compound, case, method, E_vac − E_F [eV]
A15 GeMo3, (210) surface plane, PBEsol, 4.48